clean Co(0001) vs. amorphous SiO2 with 4.1 OH/nm², initial uptake of bis(cyclopentadienyl)dihydridomolybdenum with no inhibitor, precursor partial pressure 10 Pa | transition-state theory on r²SCAN+rVV10 (no better than guessing on published processes) (remark: this method missed its lab check on sticking probabilities; first steps on ideal surfaces, not a film's selectivity; one patch of a glass that a learned potential made; the slab has a lower form; this approach missed its lab check on selectivity; uptake on Co(0001) may be too high; uptake on SiO2 may be too high) | log10 of the uptake selectivity for Co(0001) over SiO2 (ratio of rates) at 350 °C 6.5